{"compound": "CuGaLaSr", "space_group": "F4̄3m", "method": "HSE06 hybrid DFT", "lowest Γ-point phonon frequency excluding acoustic modes (imaginary reported as negative) [cm^-1]": 66.26}
{"compound": "ClK", "space_group": "Cmcm", "measured": "ClK (phase not stated): band gap = 8.7 eV (crystal band edge)", "method": "GGA-PBEsol", "computed E_gap [eV]": 4.81}
{"compound": "CaTi2Ir3", "space_group": "P4/mmm", "method": "r2SCAN meta-GGA", "average DOS within approximately ±0.4 eV of the Fermi level [states/eV per atom]": 0.529}
{"compound": "Ag₈ScZr", "space_group": "P4/m", "method": "r2SCAN meta-GGA", "calculated density [g/cm3]": 9.311, "mean NN distance [Å]": 2.912, "unit cell dimension a [Å]": 6.624, "lattice parameter c [Å]": 4.061, "average distance between Zr and its 12 nearest neighbours [Å]": 2.937, "average distance between Sc and its 12 nearest neighbours [Å]": 2.926}